Computed values

We ran PBEsol on HSE06 geometries on the Ga–vacancy complex (Ga_Al–V_N) in w-AlN (net charge +2, electron spin 1/2, roughly Cs local symmetry) and found that its total net spin on aluminum atoms is 0.47 electrons, its total net spin on gallium atoms is 0.21 electrons and its total net spin on nitrogen atoms is 0.32 electrons. When Ru in an interstitial position in α-Al2O3 (R-3c, rhombohedral) (spin-1/2 center with charge +1 and approximate inversion symmetry (C_i)) is calculated with HSE, the total net spin on aluminum atoms is 0.00 electrons, the total net spin on oxygen atoms is 0.23 electrons and the total net spin on ruthenium atoms is 0.77 electrons. When Al on C's site next to a vacancy of C in C (Fd-3m) (charge -1, spin 1, about D3d symmetry) is calculated with DD-PBE0 on HSE06 geometries, the total net spin on aluminum atoms is 0.05 electrons and the total net spin on carbon atoms is 1.95 electrons.